DD-RSH-CAM gives the Zn<sub>Cd</sub> defect in ordered Mg<sub>0.75</sub>Cd<sub>0.25</sub>Te (space group P-43m) (alloy with an ordered atomic arrangement) (remark: a charge may not be stable; a further charge may be stable) a max. stable charge state q of 2 e and a lowest stable net charge of 0.00 e. DD-RSH-CAM predicts that the Ca<sub>In</sub> defect in ordered In<sub>0.75</sub>Al<sub>0.25</sub>As (space group P-43m) (alloy with an ordered atomic arrangement) (remark: a further charge may be stable; this method missed its lab check) has a max. stable charge state q of 0.00 e and a lowest stable net charge of -1 e.